Ti substituting for Si at the coincidence interface of tetragonal WSi₂(110) with Ta-terminated WC-type TaN(0001), substitutional at the Si site under greatest compression, 0.71 nm² per solute, 4:9 supercell matching, rotation 0.2°, in-plane strain in TaN of 3.1% and 2.3%
functional: r2SCAN meta-GGA
remark: not checked against measurements; an idealized interface, with no sites tried inside the TaN
E_seg relative to a substitutional site in bulk WSi₂ (negative if bound): 0.03 eV

EtSH adsorbed on GaAs(100)-(2×2), ending in As dimers with one H each, molecular adsorption, coverage 0.78 nm⁻²
functional: r2SCAN+rVV10
remark: not checked against measurements
adsorption energy (negative if bound): -0.44 eV